Computed values

With r2SCAN+rVV10, we obtain for the reaction O-H* + Ir(MeCp)(chd) → O-Ir(MeCp)(chd·H)* (Ir(MeCp)(chd) = (1,3-cyclohexadiene)(methylcyclopentadienyl)iridium) at a full inhibitor layer of (dimethylamino)trimethylsilane (bound by SiMe3(NMe2) + H* → SiC3H9* + C2H7N; 0.7 per nm²) on methylated amorphous SiO₂ as a model for SiOCH, with 2.8 Si–CH₃ nm⁻² and 1.4 OH nm⁻² (1.45 nm² supercell) (remark: not checked against measurements; one patch of a glass that a learned potential made; the slab may have a lower form) a transition-state energy (relative to the separated reactants) of 1.30 eV, an activation barrier (from the adsorbed state) of 1.97 eV, a shift of the transition-state energy by the inhibitor (inhibited less uninhibited surface, each at its best site) of 0.71 eV and a reaction energy (from the separated reactants to the adsorbed products) of -0.01 eV.
Calculations on the reaction C5H13O2Si* + H2 → C5H14O2Si + H* at a full inhibitor layer of trimethoxy(propyl)silane (bound by Si(nPr)(OMe)3 + H* → SiC5H13O2* + CH4O; 1.8 per nm²) on TiN(111) with a full monolayer of O at the next-layer N lattice sites and 1/3 ML H bonded to O (1.62 nm² supercell) with optB88-vdW//r2SCAN+rVV10 (remark: r2SCAN+rVV10 missed its lab check on layers' densities and losses; a lower path may exist) yield an activation barrier (from the adsorbed state) of 2.91 eV and a transition-state energy (relative to the separated reactants) of 2.76 eV.
Calculations on the reaction [C6H6N]* + HfCp2Cl2 → Cl* + [C6H6N]Hf(C5H5)2Cl* (HfCp2Cl2 = dichlorobis(cyclopentadienyl)hafnium) at a full inhibitor layer of aniline (bound by aniline → C6H6N* + ½ H2; 2.7 per nm²) on clean (110) facet of W (supercell area 1.48 nm², p_gas = 10 Pa) with transition-state theory on optB88-vdW//r2SCAN+rVV10 (remark: not checked against measurements; an unconfirmed saddle; the product can fall back, so it assumes a further step that takes 1 s; with estimated vibrations) yield a log10 of the net rate per site in s⁻¹, ignoring competing reactions (150 °C) of -5.5, a log10 of the net rate per site in s⁻¹, ignoring competing reactions (250 °C) of -5.3 and a log10 of the net rate per site in s⁻¹, ignoring competing reactions (350 °C) of -6.8.
Calculations on the reaction [C2H5O]* + Ru(tmm)(CO)3 → [C2H5O]Ru(tmm)(CO)2* + CO (Ru(tmm)(CO)3 = tricarbonyl(trimethylenemethane)ruthenium) at a full inhibitor layer of ethanol (bound by EtOH + OH* → C2H5O* + H2O; 4.5 per nm²) on hydroxylated monoclinic ZrO2(-111), with 4.5 bridging OH per nm² (1.33 nm² cell, gas at 10 Pa) with transition-state theory on ωB97M-V//r2SCAN+rVV10 (remark: not checked against measurements; an unconfirmed saddle; with estimated vibrations) yield a Arrhenius activation energy of the reaction from the adsorbed state (250 °C) of 2.23 eV, a log10 of the rate constant of the reaction from the adsorbed state in s⁻¹ (250 °C) of -8.4, a log10 of the reverse rate constant in s⁻¹ (250 °C) of 7.7 and a log10 of the reaction probability per collision (250 °C) of -20.7.